interstitial O at the metastable form of the coincidence interface of IrAl(110) with O-terminated α-quartz SiO2(0001) (one solute atom per 1.27 nm², matched at 10:6 surface cells, rotated by 0°, SiO2 strained by 1.4% and -0.6%) was studied in r2SCAN (remark: not checked against measurements; an idealized interface, with no sites tried inside the SiO2; the partner has distorted; the clean interface may be only metastable; the host has moments that may be an artifact), where its segregation energy from an interstitial site in bulk IrAl (negative if bound) (most stable site) equals -3.97 eV.

Within r2SCAN, interstitial N at the Σ3 (112)[1-10] symmetric tilt grain boundary in CsCl-type IrAl (most stable interstitial site, one solute atom per 0.88 nm²) (remark: not checked against measurements) is found to have a segregation energy from an interstitial site in bulk IrAl (negative if bound) of -2.16 eV.